Simulation summary

With MACE-MPA-0 (machine-learned potential), we obtain for Nb₂LiO₅ [Cmmm, no. 65] an E_f of -2.5 eV/atom.
With DFT-PBEsol, we obtain for an atomically thin sheet of TiPBr (+3% uniaxial strain in its plane, at right angles to a shortest lattice vector) a ΔE vs. the undeformed cell of 10.47 meV per atom and a 2D uniaxial stress σ (positive in tension) of 3.798 N/m.